| Formula | Symmetry | System | Method | Remark | Defect formation enthalpy ΔHf [eV] |
|---|---|---|---|---|---|
| TiFeSi | #62 | neutral iron monovacancy (V(Fe)), 24-atom supercell, referenced to the pure elements | LDA | doubtful: it includes the strain energy of another functional's geometry | 2.4 |